First-principles data

SnCd2GeS6 (R3, rhombohedral) / MGGAC / calculated smallest direct gap 1.672 eV